Compound, System, Functional, Remark, IR intensity per cell with the field normal to the surface [km/mol]
clean Si(111)-2×2 with adatoms, "band of the umbrella of CH3 bonded to Si (one mode per cell) at the reacting site after the step SiH3CH3(g) → SiH2CH3* + H* (at an adatom and the nearest rest atom (bare Si and bare Si)), 1.5 nm² supercell", r2SCAN+rVV10, "not checked against measurements; this method's intensities are noisy on Si and Ge, and weak ones by twofold or more; the product may have lower forms", 1.0
amorphous SiO2 surface model (OH coverage = 4.1 nm⁻²), "band of the Si-O stretch of OH bonded to Si (mixed with the motion of the slab's own bonds; bend of OH bonded to Si; the higher in wavenumber of 2 such; 3 modes per cell) at the reacting site after the step O-H* + O-MoCl4* → (O)2MoCl3* + HCl (earlier: MoCl5 binds at O-H and loses Cl as HCl), 1.5 nm² supercell", PBEsol, "not checked against measurements; one small patch, and a learned potential made the glass; the product may have lower forms", 32